At the r²SCAN+rVV10 level, InSbTe3 (P21/m) shows a ΔEf of -0.26 eV per atom.
According to HSE06, La2O4 (C2/m) has a ΔEf of -2.99 eV per atom.
According to r2SCAN, Bi8Pd8HfY7 (F-43m) has a ΔEf of -0.97 eV per atom.
At the r²SCAN+rVV10 level, GaZnSbTe (R3m) shows a ΔEf of -0.34 eV per atom.
According to r²SCAN+rVV10, Cd4Ag7NaSi4Te8Se8 (P1) has a ΔEf of -0.34 eV per atom.
At the r²SCAN+rVV10 level, AgC6F5 (Cmcm) shows a ΔEf of -0.67 eV per atom.
According to HSE06, La15ScMo8O48 (Cm) has a ΔEf of -2.92 eV per atom.
At the r2SCAN level, InNa3O3 (P-1) shows a ΔEf of -1.60 eV per atom.